Computed values

Formula  Space group  System  Method  Mean outward shift of the defect site's first shell of neighbours [Å]  Largest shift of a host atom [Å]
BaO<sub>2</sub>F  R3m, No. 160  Va<sub>F</sub> (q = 0), 32-atom supercell  r²SCAN  -0.355  0.958
Cu<sub>3</sub>SbSe<sub>4</sub>  Pmn2<sub>1</sub>, No. 31  Va<sub>Sb</sub> (q = 0), 32-atom supercell  r²SCAN  -0.092  0.133
intermetallic ScNi<sub>4</sub>Cu  F-43m, No. 216  Va<sub>Sc</sub> (q = 0), 24-atom supercell  r²SCAN  -0.028  0.067
Ca3Pd2Sn3  P-1  neutral Ca vacancy (14-fold site), 32-atom cell  r²SCAN  -0.038  0.226